Simulation summary

* CaIrO3-type MgGeO3: HSE06 hybrid DFT optical dielectric constant 3.56, refractive index n 1.89, optical birefringence 0.093, sub-gap reflectivity R 0.094, electronic polarisability 5.00 Å³ per formula unit [experiment: MgGeO3 (phase not stated): refractive index = 1.759 (at 589 nm, greatest principal value)]
* monoclinic As2Se3 in P21/c, no. 14: r2SCAN + spin-orbit coupling intrinsic σ/τ along the most conductive axis at 900 K 0.0019 ×10¹⁸ per Ω m s, undoped σ/τ along the second-best conducting axis at 900 K 0.0013 ×10¹⁸ per Ω m s, intrinsic conductivity per relaxation time σ/τ at 900 K along the least conductive axis 0.00071 ×10¹⁸ per Ω m s